First-principles data

| compound | case | functional | remark | hafnium 4f7/2 core-electron binding energy shift (ΔCEBE) from the same level in the substrate [eV] |
|---|---|---|---|---|
| fluorinated monoclinic HfO2(-111) with a surface F density of 18.3 × 10¹⁴ cm⁻² | Hf atom (bonded to 4 N, and to F of the surface) of intact adsorbed Hf(NEtMe)4, surface coverage 0.76 nm⁻² | PBEsol ΔSCF on r²SCAN+rVV10 geometries | its lab check passed, but had no case like this; the surface is metastable, as it has a lower form; a bond of the surface opens; less sure for a transition metal in a compound | -2.03 |